DFT results

K2TaNbO6 (P4mm); DFT (PBEsol); softest optical mode frequency at q = 0 (negative if unstable) -63.25 cm-1; direction-averaged optical dielectric constant 5.737; long-wavelength index of refraction (isotropic average) 2.395; vs experiment: KTa0.5Nb0.5O3 (alloy): refractive index = 2.275 (film, at 488 nm)